{"formula": "Pt2Ni2GeSi3", "sg": "Pm, No. 6", "case": "+1.5% uniaxial strain along [100]", "xc": "DFT-LDA", "DOS within ~0.2 eV of E_F [states/eV per atom]": 0.262}
{"formula": "MnRuCo2Sn2", "sg": "P-3m1, No. 164", "case": "on the lattice of MnRuCo2Ge2", "xc": "GGA-PBEsol", "DOS within ~0.2 eV of E_F [states/eV per atom]": 0.356, "degree of spin polarisation around E_F [%]": 74.18, "highest spin moment of any atom [Bohr magnetons]": 3.066}
{"formula": "TiMo3", "sg": "Cmmm, No. 65", "case": "on the lattice of WMo3", "xc": "r²SCAN", "DOS within ~0.2 eV of E_F [states/eV per atom]": 0.829, "average v_F [10⁵ m/s]": 4.630}
{"formula": "NbMoSe2Te2", "sg": "P-6m2, No. 187", "xc": "SCAN", "DOS within ~0.2 eV of E_F [states/eV per atom]": 0.801}
{"formula": "Sb2Ga3N5", "sg": "R3m, No. 160", "xc": "DFT-LDA", "DOS within ~0.2 eV of E_F [states/eV per atom]": 0.179}
{"formula": "IrAgCd4Al2", "sg": "R3m, No. 160", "case": "at 20 GPa", "xc": "GGA-PBE", "DOS within ~0.2 eV of E_F [states/eV per atom]": 0.246}
{"formula": "Zr4CBi4", "sg": "I4/mmm, No. 139", "xc": "LAK", "DOS within ~0.2 eV of E_F [states/eV per atom]": 0.579}
{"formula": "PtPdCl8", "sg": "Imm2", "xc": "SCAN", "DOS within ~0.2 eV of E_F [states/eV per atom]": 0.476}
{"formula": "NiZnSn8", "sg": "C222, No. 21", "case": "+1.5% biaxial strain in the (100) plane", "xc": "r²SCAN", "DOS within ~0.2 eV of E_F [states/eV per atom]": 0.455}
{"formula": "AuInPtSn", "sg": "F-43m", "xc": "DFT-LDA", "DOS within ~0.2 eV of E_F [states/eV per atom]": 0.509, "average v_F [10⁵ m/s]": 8.567}
{"formula": "RuNbO4", "sg": "Cmmm, No. 65", "case": "at 5 GPa", "xc": "GGA-PBE", "DOS within ~0.2 eV of E_F [states/eV per atom]": 0.687, "degree of spin polarisation around E_F [%]": -33.67}
{"formula": "Hf3Se4Te2", "sg": "P-3m1, No. 164", "xc": "rev-vdW-DF2", "DOS within ~0.2 eV of E_F [states/eV per atom]": 0.186}
{"formula": "PdNiGe2", "sg": "Pmc21", "case": "-1.5% biaxial strain in the (001) plane", "xc": "WC", "DOS within ~0.2 eV of E_F [states/eV per atom]": 0.308}
{"formula": "Au4InAs", "sg": "F-43m, No. 216", "xc": "GGA-PBEsol", "remark": "doubtful", "DOS within ~0.2 eV of E_F [states/eV per atom]": 0.358}
{"formula": "Hf4NbN5", "sg": "I4/mmm, No. 139", "xc": "GGA-PBEsol", "DOS within ~0.2 eV of E_F [states/eV per atom]": 0.328}
{"formula": "Cu3Sn", "sg": "P-3m1, No. 164", "case": "at 2 GPa", "xc": "GGA-PBE", "DOS within ~0.2 eV of E_F [states/eV per atom]": 0.337}